Computed values

Compound	Symmetry	Case	Functional	Remark	Result
amorphous In-Ga-Zn oxide (In:Ga:Zn = 3:1:2)	-	In atom (bonded to 5 O at 2.09 to 2.28 Å), defect-free, quenched sample 6	r2SCAN with semicore states	such values missed their lab check, which had only other elements; a learned potential made the glass	¹¹⁵In nuclear quadrupole coupling constant (C_Q) 387 MHz
4H-SiC	P63mc	La on Si's site, 4H polytype, quasi-cubic (k) Si site, charge -1	r2SCAN + T-matrix	not checked against measurements; the defect's scattering is probably a little low; a weak resonance can come from the cell's size	frequency of resonant phonon scattering 2.9 THz
bare (010) surface of NiSi (space group Pnma, b < a and b < c)	-	N atom (in C6H18N3Si; bonded to 2 C and Si; N-C 1.45 Å, N-Si 1.72 Å) of reacted SiH(NMe2)3 (split into C6H18N3Si (on Si) and H (on Ni)), 0.89 nm⁻² coverage	r2SCAN on r2SCAN+rVV10 geometries	the thin slab distorts; the surface is metastable, as it has a lower form; other products may be lower	ground-state partial charge on N from Bader analysis -1.55 e
amorphous Al2O3 with 7.2 OH per nm²	-	reaction [C6H6N]* + MoOF4 → F* + [C6H6N]MoOF3 at a full inhibitor layer of aniline (bound by aniline + OH* → C6H6N* + H2O; 4.5 per nm²), 1.11 nm² cell	HSE06-D3(BJ)//r2SCAN+rVV10	not checked against measurements; one patch of a glass that a learned potential made; the slab has a lower form	energy of the separated products relative to the separated reactants -0.02 eV
gas-phase reaction Co(CO)2(NO)(PMe3) → Co(CO)2(NO) + PMe3	-	-	r2SCAN-D4//PBE0-D3(BJ)	this method missed its lab check; the functionals disagree widely; the program warned about an electronic state	bond dissociation energy at 298 K (as an enthalpy) 211.7 kJ mol⁻¹
unimolecular gas-phase decomposition of SiF3(OH) to SiF3 + OH	-	-	B2GP-PLYP-D3(BJ)//ωB97X-D3(BJ)	not checked against measurements	BDE at 0 K 5.88 eV
gaseous MoO((CH3)3CNH)Cl3	-	-	ωB97X-D3(BJ)	-	permanent electric dipole moment (μ) 6.51 D
free pair of neutral krypton and antimony atoms	-	lowest electronic state found, head-on collision, vs. center-of-mass energy	scalar-relativistic ωB97M-V	not checked against measurements	closest-approach distance at 1000 eV 0.686 Å; closest-approach distance at 3000 eV 0.4809 Å
diamond cubic silicon	Fd-3m, No. 227	complex formed by an interstitial H atom and a lattice vacancy, μ_tot(q = 0) = 1 μB, μ_tot(q = -1) = 2 μB	DD-r2SCAN	the spin is unsure; such values missed their lab check	FWHM at 0 K of the luminescence from electron capture by a centre of charge 0 0.12 eV
vacancy on an O site in a stack of m-HfO2(010) with Mo(110) electrodes on both sides	-	3-fold Hf-coordinated site in m-HfO2, 4.5 Å from the electrode's outermost plane at interface 2, 9.4×10¹³ cm⁻²	r2SCAN	one site in one model; not checked against measurements	defect formation energy at the electrode Fermi level, referenced to O2 molecules 6.27 eV; ΔE_scav for O from this site to an interstitial position in the bulk-like part of the electrode (< 0 favourable) 5.50 eV; reaction energy for moving this site's oxygen atom to the nearer interface (negative = exothermic) 1.35 eV
ruthenium aluminide	Pm-3m, No. 221	Ar at a vacancy trap on the Ru sublattice, Ar adjacent to 8 Al and 6 Ru	PBEsol on rescaled r2SCAN geometries	not checked against measurements; the small cell strains the interstitial, raising its energy	ZPE-uncorrected E_bind(Ar_i–vacancy) with attraction taken as positive 5.88 eV; energy released when the vacancy captures an interstitial Ar atom (positive if exothermic, with r²SCAN zero-point correction) 5.90 eV
otherwise H-covered Si(001)-2×1, with its top two layers of Ge	-	reaction Cl* + H* → HCl(g) (recombinative desorption; both atoms leave one Ge atom) with both atoms from the first of two neighbouring top atoms that aren't dimerised (GeH-Cl and GeH-H), slab model with a 2.36 nm² lateral cell	r2SCAN+rVV10	-	zero-point correction to the activation barrier -0.10 eV; ZPE correction to the reaction energy, with separated products as the final state -0.06 eV